crystal  symmetry  theory  remark  highest phonon wavenumber at q = 0 (without LO–TO splitting) [1/cm]
B1 Cu1 Pt2  #164  SevenNet-0 (machine-learned potential)  doubtful: it relaxed to a cell whose proportions differ from the given one's by over 8%; without LO-TO splitting  436